We ran HSE06 on r2SCAN geometries on a Ga atom (bonded to 4 O at 1.80 to 1.88 Å) (the lower in coupling of 2 such) in non-crystalline Ga-Zn oxide of metal composition Ga:Zn = 5:1 (defect-free, quenched sample 4) (remark: such values missed their lab check; a learned potential made the glass) and found that its ⁷¹Ga C_Q is 14.0 MHz. When a Ga atom (bonded to 4 O at 1.83 to 1.94 Å) in amorphous In-Ga oxide (In:Ga = 1:5) (defect-free, quenched sample 5) is calculated with r2SCAN (remark: such values missed their lab check; a learned potential made the glass), the ⁷¹Ga C_Q is 19.6 MHz and the EFG asymmetry parameter η is 0.83.